Ag2ZnGeTe4 (I-42m) / PET-OMat-S (machine-learned potential) / K_0: 39 GPa
silver tetrachloroaluminate (I-4) / PET-OMAD-S+D3(BJ) (machine-learned potential) (remark: doubtful: it relaxed to a cell whose proportions differ from the given one's by over 8%) / K_0: 14 GPa
copper(I) hexafluorophosphate (Fm-3m) / PBEsol / K_0: 45 GPa
AgZn2 (P-3m1) / HSE06 / K_0: 82 GPa
Na2Li2BaP2 (R-3m) / PET-OMAD-S (machine-learned potential) / K_0: 34 GPa
Pt3Pd3Ag3AlIn2 (Cmm2) / PBEsol / K_0: 164 GPa
Ag4CaSb2 (R-3m) / PET-OMAD-S (machine-learned potential) / K_0: 61 GPa
TiAuZnIn (F-43m) / PBEsol / K_0: 122 GPa